Calculated properties

Within r²SCAN+rVV10, a surface Al atom (bonded to 3 N, and to O of the adsorbate; level with the adsorbate-free surface's top heavy atom; one of 2 alike) beside reacted HCOOH (split into CHO2 (on Al) and H (on N)) on bare, unpassivated (101̄0) AlN (surface coverage 1.08 nm⁻²) (remark: other products may be lower) is found to have a shortest bond length Al-N of 1.80 Å, a longest bond length Al-N of 1.90 Å and a bond length Al-O (to the adsorbate) of 1.87 Å.